DFT results

Ti₂VO₅ in #15 | HSE06 | maximum atomic magnetic moment μ_max: 2.07 μ_B | volume magnetization μ_0M: 0.00 T | energy of the lowest non-ferromagnetic order relative to the ferromagnetic state: -15 meV per magnetic atom